Computed values

KCoSe2 (space group R3m)
functional: DFT (r2SCAN)
atomic volume: 21.3 Å^3/atom

Cd<sub>3</sub>In<sub>2</sub>GaP<sub>3</sub>Se<sub>3</sub> (space group Cm), (010)-plane biaxial strain: +0.8%
functional: DD-r2SCANH
theoretical E<sub>g</sub>: 1.52 eV

Ba<sub>2</sub>Zn<sub>2</sub>PSbF<sub>2</sub> (space group P4mm)
functional: DFT (r2SCAN)
remark: without LO-TO splitting
highest Γ-point phonon frequency: 292 1/cm

LiTiRhPb (space group F-43m)
functional: DFT (PBEsol)
Poisson's ratio (Voigt–Reuss–Hill average): 0.334
aggregate compressional wave velocity V<sub>P</sub>: 4.483 km/s
polycrystalline shear wave velocity: 2.240 km/s
θ<sub>D</sub>^el: 298.4 K

RbKH2 (space group R3m)
functional: DFT (r2SCAN)
remark: without LO-TO splitting
highest Γ-point phonon frequency: 784 1/cm

Zn<sub>6</sub>Se<sub>5</sub>S (space group P31m)
functional: DFT-LDA
hole effective mass m<sub>h</sub>* harmonically averaged over directions: 0.261 m_0

Sc<sub>2</sub>PdCu (space group P4/mmm)
functional: optB88-vdW
wavenumber of the lowest-lying optical phonon at the Brillouin zone centre (negative if imaginary): 101.2 1/cm

W<sub>3</sub>GeSi<sub>2</sub> (space group P4/mmm)
functional: DFT (r2SCAN)
density of states within about 0.2 eV of the Fermi energy: 0.903 states/eV per atom
direction-averaged Drude plasma frequency: 6.765 eV
intraband plasma energy for polarisation parallel to the basal plane: 7.358 eV
bare c-axis plasma frequency ω<sub>p</sub>,c: 5.386 eV
product of resistivity and electron mean free path, averaged over directions: 6.108 10⁻¹⁶ Ω m²
ab-plane ρ × λ: 5.260 10⁻¹⁶ Ω m²

Cu2Ga2Sn (space group P-3m1)
functional: PET-OMat-S (machine-learned potential)
atomic volume: 18.2 Å^3/atom

TiMoTe<sub>4</sub> (space group P-6m2)
functional: DFT-LDA
incompressibility: 46 GPa

Cs2RbKH4 (space group P4/mmm)
functional: hybrid DFT (HSE06)
hole effective mass m<sub>h</sub>* harmonically averaged over directions: 0.725 m_0
Voigt–Reuss–Hill shear modulus: 7.99 GPa
Young's modulus (Voigt–Reuss–Hill average): 19.28 GPa
max. Γ phonon freq. (computed cell): 595.0 1/cm
Poisson's ratio (Voigt–Reuss–Hill average): 0.206
aggregate compressional wave velocity V<sub>P</sub>: 2.788 km/s

CdSn4S2Se3 (space group R3m)
functional: r2SCAN50
theoretical E<sub>g</sub>: 2.94 eV